{"compound": "Ce-doped antipolar orthorhombic Pbca ZrO2 with 6.25% of the cation sites occupied by Ce", "system": "lattice-matched to the polar phase's (111) plane under +1% biaxial strain, own minimum-energy orientation, cation disorder from a single Zr30Ce2O64 SQS", "method": "DFT (PBEsol)", "remark": "not checked against measurements", "smallest pseudocubic lattice constant [Å]": 5.084, "intermediate pseudocubic lattice constant [Å]": 5.113, "long-axis lattice parameter of the pseudocubic cell [Å]": 5.285}
{"compound": "polar o-HfO2 with 6.25% of the cations replaced by Gd and 1.56% of the O sites left vacant as compensation", "system": "lattice-matched to the polar phase's (111) plane under -1% biaxial strain, own minimum-energy orientation, cation disorder from a single Hf30Gd2O63 SQS", "method": "r2SCAN+rVV10", "remark": "not checked against measurements", "smallest pseudocubic lattice constant [Å]": 5.020, "intermediate pseudocubic lattice constant [Å]": 5.068, "long-axis lattice parameter of the pseudocubic cell [Å]": 5.223}
{"compound": "polar orthorhombic (Pca21) ZrO2 with La on 6.25% of the cation sites and Nb on 6.25% of the cation sites", "system": "clamped to the polar phase's (001) plane at 0% biaxial strain, in its own lowest orientation, one quasi-random Zr28La2Nb2O64 cell", "method": "r2SCAN+rVV10", "remark": "not checked against measurements", "smallest pseudocubic lattice constant [Å]": 5.097, "intermediate pseudocubic lattice constant [Å]": 5.117, "long-axis lattice parameter of the pseudocubic cell [Å]": 5.293}
{"compound": "Ag-doped antipolar orthorhombic Pbca HfO2 with 6.25% Ag on the cation sites and 4.69% charge-compensating O vacancies on the O sites", "system": "zero stress, one Hf30Ag2O61 special quasirandom structure (SQS)", "method": "DFT (PBEsol)", "remark": "not checked against measurements", "smallest pseudocubic lattice constant [Å]": 4.982, "intermediate pseudocubic lattice constant [Å]": 5.091, "long-axis lattice parameter of the pseudocubic cell [Å]": 5.216}
{"compound": "polar o-HfO2 with 6.25% of the cations replaced by Sc and 1.56% of the O sites left vacant as compensation", "system": "lattice-matched to the polar phase's (111) plane under +2% biaxial strain, own minimum-energy orientation, cation disorder from a single Hf30Sc2O63 SQS", "method": "r2SCAN+rVV10", "remark": "not checked against measurements", "smallest pseudocubic lattice constant [Å]": 5.056, "intermediate pseudocubic lattice constant [Å]": 5.094, "long-axis lattice parameter of the pseudocubic cell [Å]": 5.269}
{"compound": "C-substituted m-phase ZrO2 (P21/c) with an anion-site C fraction of 1.56% and a compensating O-vacancy fraction of 1.56%", "system": "Zr32CO62 supercell, cell shape and volume relaxed to zero stress", "method": "HSE06 hybrid DFT", "remark": "not checked against measurements", "smallest pseudocubic lattice constant [Å]": 5.158, "intermediate pseudocubic lattice constant [Å]": 5.200, "long-axis lattice parameter of the pseudocubic cell [Å]": 5.330}
{"compound": "K-doped antipolar orthorhombic Pbca HfO2 with 6.25% K on the cation sites and 4.69% charge-compensating O vacancies on the O sites", "system": "zero stress, one Hf30K2O61 special quasirandom structure (SQS)", "method": "r2SCAN meta-GGA", "remark": "not checked against measurements", "smallest pseudocubic lattice constant [Å]": 5.002, "intermediate pseudocubic lattice constant [Å]": 5.128, "long-axis lattice parameter of the pseudocubic cell [Å]": 5.247}
{"compound": "monoclinic (P21/c) Hf0.5Zr0.5O2 with Sr on 6.25% of the cation sites and W on 6.25% of the cation sites", "system": "stress-free, one quasi-random Hf14Zr14Sr2W2O64 cell", "method": "DFT (PBEsol)", "remark": "not checked against measurements", "smallest pseudocubic lattice constant [Å]": 5.141, "intermediate pseudocubic lattice constant [Å]": 5.217, "long-axis lattice parameter of the pseudocubic cell [Å]": 5.297}
{"compound": "polar o-ZrO2 with 3.12% of the cations replaced by Zn and 1.56% of the O sites left vacant as compensation", "system": "lattice-matched to the polar phase's (111) plane under 0% biaxial strain, own minimum-energy orientation, cation disorder from a single Zr31ZnO63 SQS", "method": "DFT (PBEsol)", "remark": "not checked against measurements", "smallest pseudocubic lattice constant [Å]": 5.051, "intermediate pseudocubic lattice constant [Å]": 5.080, "long-axis lattice parameter of the pseudocubic cell [Å]": 5.257}
{"compound": "monoclinic (P21/c) ZrO2 with Ca on 6.25% of the cation sites and compensating vacancies on 3.12% of the O sites", "system": "clamped to the polar phase's (001) plane at 0% biaxial strain, in its own lowest orientation, one quasi-random Zr30Ca2O62 cell", "method": "r2SCAN+rVV10", "remark": "not checked against measurements", "smallest pseudocubic lattice constant [Å]": 5.091, "intermediate pseudocubic lattice constant [Å]": 5.221, "long-axis lattice parameter of the pseudocubic cell [Å]": 5.346}
{"compound": "non-polar orthorhombic (Pbcn) HfO2 with S on 1.56% of the anion sites", "system": "Hf32O63S supercell, cell shape and volume relaxed to zero stress", "method": "r2SCAN meta-GGA", "remark": "not checked against measurements", "smallest pseudocubic lattice constant [Å]": 4.927, "intermediate pseudocubic lattice constant [Å]": 5.232, "long-axis lattice parameter of the pseudocubic cell [Å]": 5.747}
{"compound": "antipolar orthorhombic (Pbca) Hf0.5Zr0.5O2 with Ho on 12.5% of the cation sites and compensating vacancies on 3.12% of the O sites", "system": "stress-free, one quasi-random Hf14Zr14Ho4O62 cell", "method": "r2SCAN meta-GGA", "remark": "not checked against measurements", "smallest pseudocubic lattice constant [Å]": 5.075, "intermediate pseudocubic lattice constant [Å]": 5.139, "long-axis lattice parameter of the pseudocubic cell [Å]": 5.269}